Simulation summary

OsPdSb (space group F$\bar{4}$3m)
functional: PET-OMat-S (machine-learned potential)
bulk modulus: 170 GPa

Ca$_4$TaNbN$_6$ (space group C2)
functional: r²SCAN
mean distance from the Ca site to its 5 nearest neighbours: 2.412 Å

La$_2$Al$_3$Ga (space group Pmm2)
functional: PBEsol
phonon-limited resistivity at 300 K: 44.2 μΩ cm

Mg$_3$Pt$_2$Au (space group P4/mmm), -0.75% biaxial strain in the (110) plane
functional: r2SCAN-L
density of states within about 0.2 eV of the Fermi level: 0.257 states/eV per atom
energy relative to the unstrained cell: 1.625 meV/atom
mean in-plane stress, positive in tension: -1.424 GPa

Li$_3$Cl$_2$At (space group Imm2)
functional: DD-r2SCANH
calculated band gap: 5.80 eV

W$_3$Mo$_2$C$_5$ (space group P$\bar{6}$m2)
functional: optB86b-vdW
density of states within about 0.2 eV of the Fermi level: 0.178 states/eV per atom

LiGaTe$_2$ (space group P$\bar{4}$m2)
functional: r²SCAN
remark: doubtful
hole mass (harmonic mean over directions): 0.384 m_e

Sc$_4$InAlN$_6$ (space group Amm2)
functional: PBEsol
remark: doubtful
hole mass (harmonic mean over directions): 0.339 m_e